{"compound": "orthorhombic NbTiGeSi3", "space_group": "C222", "method": "PBEsol", "formation energy [eV/atom]": -0.60}
{"compound": "monoclinic TiZrTe4", "space_group": "P2/m", "method": "LDA", "remark": "doubtful: it includes the strain energy of another functional's geometry", "formation energy [eV/atom]": -0.80}
{"compound": "hexagonal Li3P", "space_group": "P6_3/mmc", "system": "Si dopant on a P site, 1 of 6 replaced", "method": "PBE", "computed gap between filled and empty levels [eV]": 0.000}
{"compound": "triclinic NiCo3Si8", "space_group": "P-1", "method": "LDA", "density of states within about 0.4 eV of the Fermi level [states/eV per atom]": 0.267}